DFT results

An O atom (neighbours In at 2.11 Å (which has 6 O), In at 2.11 Å (5 O), In at 2.22 Å (5 O), In at 2.46 Å (6 O)) in amorphous In-Zn oxide (In:Zn = 5:1) (defect-free, quenched sample 4, 1 eV broadening, energy scale calibrated to ZnO's measured peak) was studied in r2SCAN with a full core hole (remark: such values missed their lab check; a learned potential made the glass), where its O K-edge absorption onset at a cross section of 0.25 Mb equals 531.34 eV, its O K-edge absorption centroid position in the 528–548 eV window equals 538.01 eV, its photon energy of the 1st of 3 absorption maxima at the oxygen K edge equals 532.8 eV, its hν at the 2nd of 3 O K-edge absorption maxima equals 540.1 eV and its energy of the 3rd of 3 absorption maxima at the oxygen K edge equals 545.8 eV.